Computed values

tetragonal In4P3As [#115], neutral In vacancy (next to 4 P), 32-atom cell
functional: DFT-PBEsol
remark: doubtful
M_tot per cell: 0.153 μB
maximum local spin moment: 0.011 μB

KH [Fm-3m], neutral H interstitial, 32-atom cell
functional: DFT-PBEsol
M_tot per cell: 1 μB
maximum local spin moment: 0.043 μB

β-InSe, substitutional Re impurity at the Se site, 25% Re
functional: DFT-PBEsol
remark: doubtful
M_tot per cell: 0.000 μB
maximum local spin moment: 0.000 μB

Cs2SnSb2 [C2/c], Si substituting for Sb, 1 in 12
functional: r2SCAN+rVV10
M_tot per cell: 1 μB
maximum local spin moment: 0.361 μB

orthorhombic Mg3MnO4 [#65], neutral Mg vacancy (site 2 of 2), 32-atom cell
functional: r2SCAN+rVV10
M_tot per cell: 0.000 μB
maximum local spin moment: 4.248 μB

CuTi2O5 [C2/c], neutral Ti interstitial, 32-atom cell
functional: HLE16
M_tot per cell: 0.001 μB
maximum local spin moment: 0.001 μB

rhombohedral SrNi2V2O8 [#148], neutral vanadium-on-Sr antisite defect, 52-atom cell
functional: DFT-PBEsol
M_tot per cell: 3 μB
maximum local spin moment: 1.606 μB

wolframite-type NiWO4, substitutional Cu impurity at the Ni site, 1 in 4
functional: vdW-DF
M_tot per cell: 5 μB
maximum local spin moment: 1.478 μB